Calculated properties

crystal, symmetry, method, exchange splitting of the conduction band minimum [eV]
NiCr2S2Cl4, P-1, r²SCAN+rVV10, 0.91
FeMoF6, R-3, r²SCAN+rVV10, 2.20
CoMnS2, I-42d, r²SCAN+rVV10, 0.56
CrVO4-type VPO4, Cmcm, r²SCAN+rVV10, 0.00
KMnBr4, P-1, r²SCAN, 1.46
Cs2MnCrO4, C2221, GGA-PBE, 0.74
Cs2MnCl6, Fm-3m, r²SCAN+rVV10, 0.00
Cs2CrCl4 (dicesium chromium tetrachloride), Cmce, r²SCAN+rVV10, 1.53
Cs2CrF6, Fm-3m, r²SCAN+U, 1.49
Na2MnSe3, C2/m, r²SCAN+rVV10, 0.00
LuCrSe3, Pnma, r²SCAN+rVV10, 1.07
CrF4 (chromium(IV) fluoride), I41md, r²SCAN+U, 0.00
LiFeCr4Se8, F-43m, r²SCAN, 1.18
FeTeBr7, P1, r²SCAN+rVV10, 0.00